Calculated properties

formula & symmetry & case & method & remark & result \\
\hline
hexagonal VN (vanadium nitride) & P-6m2, #187 & substitutional lithium on the vanadium site & RPBE on r2SCAN geometries & not checked against measurements & defect formation energy of dissolved Li, chemical potentials fixed by bulk Li and bulk V 2.66 eV \\
trigonal Ta$_2$N (ditantalum nitride) & P-31m, #162 & one B atom captured by the N monovacancy, the lowest of the inequivalent N sites, B coordinated by 6 Ta, vacancy formation included, B referenced to α-rhombohedral B, removed N to the pure element & r2SCAN & not checked against measurements & solution energy without ZPE correction 1.25 eV \\
hexagonal Ta$_2$AlC & P6$_3$/mmc, #194 & substitutional rhenium on the tantalum site & RPBE on r2SCAN geometries & not checked against measurements & defect formation energy of dissolved Re, chemical potentials fixed by bulk Re and bulk Ta 1.49 eV \\
interstitial Zr atom in amorphous hydrogenated silicon nitride, a-SiN:H, containing 20 at.% H & - & q = +1, midgap Fermi level, mean over the most stable site in each supercell & HSE06 on r2SCAN geometries & not checked against measurements; the glass is a bond-switching model; the guest binds to a flaw of the glass in some cells & dissolution energy with respect to a free Zr atom -5.69 eV \\